{"formula": "Y2WO6", "sg": "P2/c", "xc": "r2SCAN", "compression modulus [GPa]": 165}
{"formula": "tetragonal intermetallic TiWBi", "sg": "P4/nmm, tetragonal", "xc": "r2SCAN", "compression modulus [GPa]": 57}
{"formula": "La5Au2Bi3Sb2", "sg": "I4/mmm", "xc": "r2SCAN+D4", "compression modulus [GPa]": 57}
{"formula": "orthorhombic Th2SnS5 (thorium tin sulfide)", "sg": "Pnma, orthorhombic", "xc": "r2SCAN", "compression modulus [GPa]": 69}